Calculations on As-site Te (Te_As) (next to 3 Ga and 1 In) in InGa₂PAs₂ (space group Cm, monoclinic) (1 in 12) with DFT-LDA yield a calculated largest gap near EF of 0.219 eV and a calculated energy gap between occupied and unoccupied states of 0.000 eV.
Calculations on Ca₄Ir₄Ru₃Au (space group P2/m, monoclinic) with r2SCAN meta-GGA (remark: doubtful: the cell and its end members may not have kept one structure) yield a CaIrAu–CaIrRu mixing energy (Imma endmembers as reference) of -15.87 meV/atom.
Calculations on a neutral Ba vacancy defect (Vac_Ba) (site 2 of 2) in Ba₃ScPb₂O₉ (space group P3̄m1, trigonal) (30-atom cell) with DFT-LDA yield a density of states within about 0.4 eV of the Fermi energy of 0.861 states/eV per atom.
With r2SCAN meta-GGA, we obtain for FeZn₂Al₆ (space group P6̄2m, hexagonal) an a of 7.089 Å and a c of 3.016 Å.
With r2SCAN-L, we obtain for Ti-site Hf (Hf_Ti) in TiW₂ (space group Fd3̄m, cubic) (1 in 8) a density of states within about 0.4 eV of the Fermi energy of 0.510 states/eV per atom.
With HISS+SOC, we obtain for Ga₂AsSb (001) (space group P2₁, monoclinic) (10.9 Å film) a density of states within about 0.2 eV of the Fermi energy of 0.283 states/eV per atom.
Calculations on LaCoRhPt₃ (space group Imma, orthorhombic) with DFT-LDA (remark: not the ground state) yield a magnetic moment per atom of 0.21 μB/atom.
Calculations on a neutral Hf vacancy defect (Vac_Hf) in Hf₂Zr₅C₇ (space group R3̄m, rhombohedral) (42-atom cell, from the pure elements) with DFT-LDA (remark: doubtful: it includes the strain energy of another functional's geometry) yield a defect formation enthalpy ΔHf of 10.13 eV.